First-principles data

Q: What does PBEsol on HSE06 geometries give for Cl at the O position paired with La at the Zr position in m-zirconia (charge -1, spin 1/2, on the O site with 3 Zr at a mean 2.09 Å, about C1 symmetry, nucleus: La with 6 O at 2.24 to 2.47 Å and 1 Cl at 2.78 Å, part of the defect, 3.66 Å from the atom with the most spin) (remark: hardly checked against measurements for such a metal; the isotropic part lacks core polarization)?
A: The isotropic HFCC for lanthanum-139 is -2.44 MHz and the anisotropic HF constant b of ¹³⁹La (defined by A∥ = a + 2b) is 0.96 MHz.

Q: What does HSE06 give for Mn at the La position in hexagonal lanthanum oxide (charge -1, spin 5/2, about C3v symmetry, nucleus: La with 7 O at 2.33 to 2.79 Å, 3.42 Å from the atom with the most spin, mean of 3 alike) (remark: hardly checked against measurements for such a metal; the isotropic part lacks core polarization)?
A: The isotropic HFCC for lanthanum-139 is 1.35 MHz and the anisotropic HF constant b of ¹³⁹La (defined by A∥ = a + 2b) is 0.24 MHz.

Task: estimate the HSE06 result for La on Zr's site next to interstitial H in HfZrO4 in Pc (polar orthorhombic phase, Hf and Zr in alternate (001) planes, charge +1, spin 1/2, about C1 symmetry, nucleus: La with 8 O at 2.30 to 2.91 Å and 1 H at 2.92 Å, part of the defect, 2.31 Å from the atom with the most spin) (remark: a lower, rearranged state exists; the isotropic part lacks core polarization).
Answer: isotropic HFCC for lanthanum-139 128 MHz and anisotropic HF constant b of ¹³⁹La (defined by A∥ = a + 2b) 49.1 MHz

Q: What does r2SCAN on HSE06 geometries give for La at the Al position paired with Si at the Al position in alpha-alumina in R-3c (charge 0, spin 1/2, about C1 symmetry, nucleus: La with 9 O at 2.09 to 2.97 Å, part of the defect, 2.94 Å from the atom with the most spin) (remark: this charge is never the stable one; the isotropic part lacks core polarization)?
A: The isotropic HFCC for lanthanum-139 is 55.8 MHz and the anisotropic HF constant b of ¹³⁹La (defined by A∥ = a + 2b) is 4.80 MHz.